First-principles data

Cs2NaGaF6 in R-3m by r2SCAN shifted to the HSE06 gap => refractive index extrapolated to infinite wavelength 1.49, high-frequency dielectric constant 2.21, n(589 nm) 1.49, long-wavelength Δn 0.001, birefringence value (Δn) at λ = 589 nm 0.001, Vd 94
orthorhombic ordered BaSe0.25S0.75 in Cmmm by r2SCAN+rVV10 => atomic volume 33.5 Å³ per atom
orthorhombic Zn10MgLa in Pmmm by DFT (r2SCAN) => magnitude of the Mg quadrupole coupling constant 5.80 MHz, highest Mg NQR frequency 1.72 MHz
C14H12N2O3S in P-1 by r2SCAN+rVV10 => shortest H–O distance 1.00 angstrom, shortest C–H distance 1.08 angstrom, shortest C–N distance 1.30 angstrom, shortest C–O distance 1.34 angstrom, NN C–C separation 1.38 angstrom, shortest O–S distance 1.43 angstrom
tetragonal Ir2TiZrCa in I-4m2 by DFT (r2SCAN) => electric field gradient Vzz at Ca 1.65 ×10²¹ V/m², (Vxx − Vyy)/Vzz at the Ca site 0.00, magnitude of the Ca quadrupole coupling constant 1.63 MHz, highest Ca NQR frequency 0.349 MHz, electric field gradient Vzz at Zr 8.35 ×10²¹ V/m², (Vxx − Vyy)/Vzz at the Zr site 0.00
monoclinic Ba2Cm(BO3)2Cl in P21/m by DFT (r2SCAN) => energy offset ΔE to the next same-spin valence band 0.34 eV
tetragonal Ni12VSc3 in P4/mmm by DFT (r2SCAN) => (ρλ)_max (worst transport axis) 39.4 ×10⁻¹⁶ Ω m², current spin polarization 0.0 %
rhombohedral Pt6Pd3Ca2Sr in R-3m by DFT (r2SCAN) => ε2^inter(0.5 eV) 67, ε2^inter(0.75 eV) 50, ε2^inter(1 eV) 45, ε2^inter(1.25 eV) 28, ε2^inter(1.5 eV) 32, ε2^inter(2 eV) 23